Simulation summary

## Li2TaNbS6 (space group R3), -2% biaxial strain in the (0001) plane
HSE06@PBE results
calculated min. direct gap: 1.740 eV

## SnSi4Ge5 (space group I-4m2, no. 119), uniaxial [001] strain of +2%
DFT (PBE) results
calculated min. direct gap: 0.418 eV